DFT results

## Sn2V3Nb3 in R32, #155
r2SCAN results
site moments (Nb): -0.24 μB
site moments (V): 1.00 μB
site moments (Sn): -0.03 μB

## Rb3CmBr6 in P21/c
r2SCAN+rVV10 results
site moments (Cm): 6.74 μB